According to transition-state theory on HSE06-D3(BJ)//r2SCAN+rVV10, the reaction O-[C6H12BO2]* + MoO2Cl2 → O-MoOCl2(O[C6H12BO2])* at a full inhibitor layer of pinacolborane (bound by HBpin + H* → BC6H12O2* + H2; 2.8 per nm²) on amorphous SiO2 with 4.1 OH/nm² (1.45 nm² supercell, gas pressure 10 Pa) (remark: not checked against measurements; an unconfirmed saddle; one patch of a glass that a learned potential made; the reference layer relaxed to a lower form; the slab has a lower form; with estimated vibrations) has a Arrhenius activation energy of the reaction from the adsorbed state (400 °C) of 1.20 eV, a log10 of the rate constant of the reaction from the adsorbed state in s⁻¹ (400 °C) of 3.4, a log10 of the reverse rate constant in s⁻¹ (400 °C) of 7.0 and a log10 of the forward rate per site in s⁻¹, ignoring the reverse reaction (400 °C) of -5.9.

According to r2SCAN+rVV10, tetragonal P42/nmc ZrO2 with Y and Ta substituting 6.25% and 6.25% of the cations, respectively (fully relaxed Zr28Y2Ta2O64 supercell, one special quasi-random structure) has a mean Bader charge of Y of 2.27 e, a mean Bader charge of Zr of 2.70 e, a mean Bader charge of Ta of 3.00 e and a mean Bader charge of O of -1.34 e.

According to DFT-PBEsol, polar orthorhombic (Pca21) HfO2 with Ce on 9.38% of the cation sites (stress-free, one quasi-random Hf29Ce3O64 cell, uniform polarization reversal through the tetragonal structure) (remark: not checked against measurements) has a switching barrier of 56.6 meV per formula unit, an energy of the reversed state relative to the start, with the dopants left in place of 3.0 meV per formula unit and a spontaneous polarization (half the charge switched along c) of 50.3 μC/cm².

According to r2SCAN+rVV10, a surface O atom (bonded to H and 2 Hf, and to Mo of the adsorbate; 0.2 Å above the adsorbate-free surface's top heavy atom) beside the adsorbed product of the step O-H* + MoO2Cl2 → O-MoO2Cl* + HCl on hydroxylated monoclinic HfO2(001), with 7.6 bridging OH per nm² (coverage 0.95 per nm²) (remark: the product may have lower forms) has a bond length O-H of 0.96 Å, a shortest bond length O-Hf of 2.18 Å, a longest bond length O-Hf of 2.39 Å and a bond length O-Mo (to the adsorbate) of 2.23 Å.

According to scalar-relativistic MP2, an isolated neutral Be–Cd atom pair (classical trajectories on the repulsive branch of the lowest potential curve found, at the stated c.m. energy) (remark: not checked against measurements; less sure, as one determinant describes the pair poorly) has a momentum-transfer cross section (at 100 eV) of 2.36 Å², a momentum-transfer cross section (at 300 eV) of 1.30 Å², a momentum-transfer cross section (at 1000 eV) of 0.566 Å² and a momentum-transfer cross section (at 3000 eV) of 0.237 Å².

At the HSE06 on r2SCAN+rVV10 geometries level, non-polar orthorhombic (Pbcn) HfO2 with Co on 3.12% of the cation sites and compensating vacancies on 1.56% of the O sites (stress-free, one quasi-random Hf31CoO63 cell) (remark: not checked against measurements) shows a calculated band gap (counting any defect levels) of 4.1 eV.

According to optB88-vdW//rev-vdW-DF2, Rh(CH2CHCHCH)Cp adsorbed on Rh(111) (remark: the same calculation in rev-vdW-DF2 missed its lab check) has a formation energy (against Rh(s), CH4(g) and H2(g)) of 7.94 eV.

According to transition-state theory on HSE06-D3(BJ)//r2SCAN+rVV10 with a ωB97M-V cluster correction, the etch step (*N)2(*NH)SiF + HF(g) → (*N)2SiF2···*NH2 (HF adding across the Si-N back bond (to *NH)) on β-Si3N4(0001) with 6.0 OH and 6.0 NH per nm² (1.50 nm² cell) (remark: r2SCAN+rVV10 missed its lab check on barriers; the surface is metastable, as it has a lower form) has a log10 of the rate of crossing the barrier in s⁻¹ (from the gas at 1 Torr, per free site, 25 °C) of -12.7, a log10 of the rate of crossing the barrier in s⁻¹ (from the gas at 1 Torr, per free site, 250 °C) of -6.3, a log10 of the rate of crossing the barrier in s⁻¹ (from the gas at 1 Torr, per free site, 600 °C) of -2.8, a log10 of the rate constant of crossing the barrier in s⁻¹ (from the adsorbed state, 25 °C) of -8.5, a log10 of the rate constant of crossing the barrier in s⁻¹ (from the adsorbed state, 250 °C) of 0.3 and a log10 of the rate constant of crossing the barrier in s⁻¹ (from the adsorbed state, 600 °C) of 5.0.

At the scalar-relativistic r2SCAN level, an isolated pair of neutral N and Si atoms (lowest electronic state found) (remark: the basis may hold a barely bound electron too tightly) shows an energy of the next electron configuration found above the lowest (0.15 Å apart) of 0.19 eV.

At the harmonic transition-state theory on optB88-vdW//rev-vdW-DF2 level, CHCCHCCH(a) → CHCCHCC(a) + H(a) on CoAl(110)-Al/Co (remark: the same calculation in rev-vdW-DF2 missed its lab check on barriers) shows a log10 of the forward rate constant in s⁻¹ (200 °C) of 5.2, a log10 of the forward rate constant in s⁻¹ (300 °C) of 6.6, a log10 of the forward rate constant in s⁻¹ (400 °C) of 7.6 and a log10 of the backward rate constant in s⁻¹ (300 °C, per site at unit coverages) of 5.2.

According to HISS, a substitutional Ge atom adjacent to a vacancy in diamond cubic elemental silicon (total spin moment of 0 μB in the 0 charge state and 1 μB in the -1 charge state, with a metastable structure in the -1 charge state) (remark: the spin is unsure; a lower electronic state was found; such values missed their lab check) has a relaxation energy (charge 0, from the geometry of charge -1) of 0.27 eV, a Huang Rhys factor (charge 0, from the geometry of charge -1) of 20, an effective phonon energy (charge 0, along the 0/-1 configuration coordinate) of 13 meV, a relaxation energy (charge -1, from the geometry of charge 0) of 0.26 eV, a Huang Rhys factor (charge -1, from the geometry of charge 0) of 20 and an effective phonon energy (charge -1, along the 0/-1 configuration coordinate) of 13 meV.

At the ωB97M-V/SMD//B3LYP-D4 level, Si–O bond cleavage in Si(OSiH3)2F-OSiH3 (SiO2 cluster model) by HF with acetic acid in aqueous solution (3 more waters included explicitly, 1 mol dm⁻³ etchant with its components already associated, proceeds associatively) (remark: this method missed its lab check; in ωB97M-V/SMD it lies below a neighboring minimum, so is no barrier from that side) shows a Gibbs energy of the second transition state relative to the separated reactants (H transfer, 25 °C) of 37.0 kJ/mol and a Gibbs energy of the third transition state relative to the separated reactants (Si-O breaks, 25 °C) of 39.9 kJ/mol.